{"formula": "alpha-Al2O3", "case": "Ca on the Al site complexed with a H interstitial defect, charge -1, spin 1/2, about C1 symmetry, nucleus: Ca with 6 O at 2.07 to 2.29 Å, part of the defect, 2.71 Å from the atom with the most spin", "xc": "HSE06", "remark": "this charge is never the stable one; the isotropic part lacks core polarization", "smallest-magnitude principal value of the ⁴³Ca hyperfine tensor [MHz]": 1.09, "intermediate-magnitude principal value of the ⁴³Ca hyperfine tensor [MHz]": 1.44, "⁴³Ca hyperfine tensor eigenvalue of largest absolute value [MHz]": 1.47}